wurtzite AlN, Al_i, total magnetic moment 1 μB for q = 0 and 0 μB for q = -1, metastable configuration at q = -1; HISS (remark: such values missed their lab check); vertical absorption energy for exciting an electron from the defect at charge -1 to the conduction band: 1.64 eV; vertical photoluminescence energy for hole capture at charge -1: 4.98 eV
alpha-Al2O3 in R-3c, interstitial Al, net spin 0 μB at charge -1 and 1 μB at charge -2, in a metastable form at charge -1; HSE06 hybrid DFT (remark: a lower electronic state was found; such energies were too low in their lab check); vertical absorption energy for exciting an electron from the defect at charge -2 to the conduction band: 2.46 eV; vertical photoluminescence energy for hole capture at charge -2: 5.65 eV